Compound & System & Functional & Remark & Reaction energy with each species adsorbed separately [eV] \\
\hline
reaction HCl* → Cl* + H* on Al/Rh-terminated RhAl(110) precovered with 8.9 O per nm² & slab cell with a surface area of 1.01 nm² & rev-vdW-DF2 & not checked against measurements; the surface itself rearranges; an adsorbed state may be short-lived; only a state on top of the layer, and a chemisorbed one may have been missed; may include a further rebuilding of the surface & -1.20 \\
CO$_{2}$* → CO* + O* elementary reaction on Si-terminated ZrSi$_{2}$ ((021) facet, axes c < a < b) & - & RPBE//rev-vdW-DF2 & not checked against measurements & -1.17 \\